Simulation summary

## barium manganese carbide BaMn<sub>2</sub>C<sub>2</sub> (I4/mmm, No. 139)
r²SCAN results
barium 5p occupation number per atom: 6.0
Ba 5p-band center vs. E<sub>F</sub> (occupied states): -14.47 eV
manganese 3d occupation number per atom: 5.7
Mn 3d-band center vs. E<sub>F</sub> (occupied states): -3.06 eV
carbon 2p occupation number per atom: 3.7
C 2p-band center vs. E<sub>F</sub> (occupied states): -3.79 eV

## Cu<sub>5</sub>Au<sub>2</sub>Zn<sub>2</sub> intermetallic (C2, No. 5)
r²SCAN results
plasma energy: 6.91 eV
RMS Fermi velocity: 9.64 ×10⁵ m/s
electrical resistivity times electron MFP: 10.3 ×10⁻¹⁶ Ω m²
ħω_p,min: 6.46 eV
ω<sub>p</sub>,max: 7.16 eV
ρλ product along the best axis: 9.65 ×10⁻¹⁶ Ω m²

## BaSb2S4 (Cc)
r²SCAN+rVV10 results
average electron effective mass: 0.91 m0

## Mg<sub>10</sub>In<sub>6</sub>Ga intermetallic (P-31m, No. 162)
r²SCAN results
ε′(633 nm): -28
Im(ε) at 633 nm: 18

## ScRh<sub>3</sub>Ga<sub>2</sub> intermetallic (P-3m1, No. 164)
r²SCAN results
CIE 1976 lightness: 74
CIE a*: 0.00
CIELAB b*: 4
C* value in CIELAB color space: 4

## BaCa3Pt (I4mm)
r²SCAN+rVV10 results
modulus of elasticity in shear: 12.7 GPa
elastic modulus (E): 31.7 GPa
transverse contraction ratio: 0.24
mass per unit volume: 3.86 g cm⁻³
hydrostatic bulk modulus: 19.5 GPa
universal anisotropy: 0.48

## sodium aluminum chromium oxide NaAlCr<sub>2</sub>O<sub>8</sub> (C2/m, No. 12)
r²SCAN results
energy above the convex hull: 0.0 meV atom⁻¹
E<sub>coh</sub>: 5.05 eV/atom
mass per unit volume: 3.06 g cm⁻³

## FeAlTiO5 (Cmc21)
r²SCAN+U results
formation energy per atom: -2.79 eV/atom

## GdYW<sub>2</sub>Si<sub>2</sub>C (Cm, No. 8)
r²SCAN results
nearest-neighbour bond length d(W–C): 2.01 Å
Si–Si nearest-neighbor distance: 2.48 Å
nearest-neighbour bond length d(Y–C): 2.61 Å
nearest-neighbour bond length d(Gd–C): 2.63 Å

## Ba<sub>2</sub>Ag<sub>4</sub>GeBi<sub>3</sub> (P-4m2, No. 115)
r²SCAN+rVV10 results
average Bader volume per Ba atom: 28.4 Å3
average Bader volume per Ag atom: 23.4 Å3
average Bader volume per Ge atom: 25.7 Å3
average Bader volume per Bi atom: 32.4 Å3

## RhPt<sub>3</sub>Al<sub>2</sub> intermetallic (Pmc2<sub>1</sub>, No. 26)
r²SCAN results
absorptive part of the interband relative permittivity at 0.5 eV: 78
absorptive part of the interband relative permittivity at 0.75 eV: 45
absorptive part of the interband relative permittivity at 1 eV: 44
absorptive part of the interband relative permittivity at 1.25 eV: 30
absorptive part of the interband relative permittivity at 1.5 eV: 31
absorptive part of the interband relative permittivity at 2 eV: 24

## Mg(NO<sub>3</sub>)<sub>3</sub> (Cc, No. 9)
r²SCAN results
density of states at the Fermi energy: 0.45 per eV per atom

## CoNiGe (Pnma)
r²SCAN results
average QTAIM charge of Co: -0.03 e
average QTAIM charge of Ni: -0.06 e
average QTAIM charge of Ge: 0.08 e

## strontium iron fluoride SrFeF<sub>4</sub> (I4/mcm, No. 140)
r²SCAN+U results
energy above the convex hull: 58 meV atom⁻¹
mass per unit volume: 4.12 g cm⁻³

## platinum sulfide Pt<sub>5</sub>S<sub>4</sub> (P2<sub>1</sub>/c, No. 14)
r²SCAN results
nearest-neighbour bond length d(Pt–S): 2.35 Å

## monoclinic potassium hexafluoroyttrate
r²SCAN results
average QTAIM charge of K: 0.90 e
average QTAIM charge of Y: 2.36 e
average QTAIM charge of F: -0.84 e